First-principles data

HSE06 gives the O-O pair (O_i–O_i) in sapphire (aluminium oxide) (charge +1, spin 1/2, about C1 symmetry, nucleus: Al with 6 O at 1.77 to 2.16 Å, 2.85 Å from the atom with the most spin) (remark: the isotropic part lacks core polarization) a principal ²⁷Al hyperfine coupling of smallest magnitude of -3.81 MHz, a principal ²⁷Al hyperfine coupling of second-largest magnitude of -6.44 MHz and a ²⁷Al principal hyperfine constant Aii (largest in magnitude) of -6.93 MHz.

HSE06 gives a native N interstitial in w-aluminium nitride (charge 0, spin 1/2, about Cs symmetry, nucleus: Al with 4 N at 1.83 to 1.88 Å, 1.83 Å from the atom with the most spin) (remark: the isotropic part lacks core polarization) a principal ²⁷Al hyperfine coupling of smallest magnitude of -22.7 MHz, a principal ²⁷Al hyperfine coupling of second-largest magnitude of -24.4 MHz and a ²⁷Al principal hyperfine constant Aii (largest in magnitude) of -24.5 MHz.